Simulation summary

We ran r2SCAN+rVV10 on an M-phase (P21/c) HfO2 (011) film with 3 layers of metal ions and vacuum on both sides (zero adsorbate coverage) (remark: not checked against measurements) and found that its effective co-ordination number of cation layer 1, counting inwards from the face whose vacuum level is higher is 5.1, its effective co-ordination number of cation layer 2, counting inwards from the face whose vacuum level is higher is 5.7 and its effective co-ordination number of cation layer 3, counting inwards from the face whose vacuum level is higher is 4.6.
We ran r2SCAN+rVV10 on a vacuum-separated Hf0.5Zr0.5O2 (110) slab containing 8 cation planes and constructed from the non-centrosymmetric orthorhombic structure (space group Pca2_1) (polarization along the c axis, alternating Hf/Zr layers, coverage of 4 H2O per 37 Å² on each surface) (remark: not checked against measurements) and found that its effective co-ordination number of cation layer 1, counting inwards from each face and averaging the two is 6.7, its effective co-ordination number of cation layer 2, counting inwards from each face and averaging the two is 6.5, its effective co-ordination number of cation layer 3, counting inwards from each face and averaging the two is 6.8 and its effective co-ordination number of cation layer 4, counting inwards from each face and averaging the two is 6.7.
We ran r2SCAN+rVV10 on a vacuum-separated ZrO2 (001) slab containing 6 cation planes and constructed from the tetragonal structure (space group P42/nmc) (indexed in a 3.6 × 3.6 × 5.2 Å basis, double-sided HF adsorption, 2 per side per 26 Å² cell) (remark: not checked against measurements; it may have no barrier to the lower form; only metastable) and found that its effective co-ordination number of cation layer 1, counting inwards from each face and averaging the two is 6.6, its effective co-ordination number of cation layer 2, counting inwards from each face and averaging the two is 6.9 and its effective co-ordination number of cation layer 3, counting inwards from each face and averaging the two is 7.1.
When a free-standing rutile (P42/mnm) TiO2(100) slab with 6 cation layers (2×2 cell, with 1 × (O replaced by 2 F) on each face per 54 Å² cell) is calculated with r2SCAN+rVV10 (remark: not checked against measurements), the effective co-ordination number of cation layer 1, counting inwards from the face whose vacuum level is higher is 4.4, the effective co-ordination number of cation layer 2, counting inwards from the face whose vacuum level is higher is 5.7, the effective co-ordination number of cation layer 3, counting inwards from the face whose vacuum level is higher is 5.9, the effective co-ordination number of cation layer 4, counting inwards from the face whose vacuum level is higher is 5.9, the effective co-ordination number of cation layer 5, counting inwards from the face whose vacuum level is higher is 5.6 and the effective co-ordination number of cation layer 6, counting inwards from the face whose vacuum level is higher is 4.4.